DD-RSH-CAM gives a Lu self-interstitial in BaLu2O4 (#62) (remark: further charges may be stable) a transition level above valence band (+3/+2) of 5.34 eV and a transition level below conduction band (+3/+2) of 0.72 eV.